DFT results

According to DFT-r2SCAN, WRu2Ir in Cmcm has an interband ε2 (3 eV) of 40 and an interband ε2 (5 eV) of 14.

At the r²SCAN+U level, orthorhombic VMg2NaF8 in Cmmm, #65 shows a net moment of 0.17 μB per atom.

According to DFT-r2SCAN, Ti3BTe in P21/m has a states at the Fermi level of 0.65 per eV per atom.

At the DFT-r2SCAN level, monoclinic CdCeNa2O4 in P2/m, #10 shows an energy of formation of -2.30 eV per atom.

According to DFT-r2SCAN, the 119Sn nuclear gamma resonance (NGR) spectrum of tetragonal SnSc3O in P4/mbm, #127 has an isomer shift against CaSnO3 or SnO2 (Sn) of 1.60 mm/s, a quadrupole splitting (Sn) of -0.83 mm/s, a field gradient Vzz (Sn) of 9.35 ×10²¹ V/m² and a field gradient's asymmetry (Sn) of 0.68.

According to DFT-r2SCAN, V4MoSb4 in I4/m has an electrons per atom (filled shells, Sb 5p) of 3.5 and a band centre from the Fermi level (filled shells, Sb 5p) of -3.21 eV.

At the r²SCAN+U level, orthorhombic FeCo2F8 in Fmm2, #42 shows a Neel temperature of 216 K, a mean field temperature of 316 K, a Curie Weiss temperature of -337 K, a magnon bandwidth of 47 meV, a fastest magnon speed of 16 km/s and a slowest magnon speed of 10 km/s.

At the DFT-r2SCAN level, Ca2Pd3Ga4Ge in P-4m2 shows a nearest neighbours (Pd–Ga) of 2.48 Å, a nearest neighbours (Ga–Ge) of 2.58 Å and a nearest neighbours (Ca–Ga) of 3.19 Å.

At the r²SCAN+rVV10 level, orthorhombic ZrGeTe3Se in Cmc2_1, #36 shows a bulk over shear modulus of 1.50, a longitudinal sound speed of 2.92 km/s, a transverse sound speed of 1.73 km/s, a mean sound speed of 1.92 km/s, a Debye temperature of 186 K and a minimum lattice thermal conductivity of 0.38 W/(m K).

According to DFT-r2SCAN, monoclinic RbHPO3F in P2_1/c, #14 has an electron mass (at 3° from c) of 0.52 m_e, an electron mass (at 3° from the normal to the bc plane) of 0.53 m_e and an electron mass (along b) of 0.54 m_e.

According to DFT-r2SCAN, RbMgZnF6 in Imma has a field gradient Vzz (Rb) of -0.68 ×10²¹ V/m², a field gradient's asymmetry (Rb) of 0.16, a quadrupole coupling size (Rb) of 2.19 MHz, a highest NQR line (Rb) of 1.10 MHz, a field gradient Vzz (Mg) of -1.32 ×10²¹ V/m² and a field gradient's asymmetry (Mg) of 0.66.

At the r²SCAN+rVV10 level, orthorhombic SnNaKS3 in Cmcm, #63 shows a mean Bader basin volume (K) of 22.3 Å³, a mean Bader basin volume (Na) of 9.0 Å³, a mean Bader basin volume (Sn) of 18.3 Å³ and a mean Bader basin volume (S) of 37.0 Å³.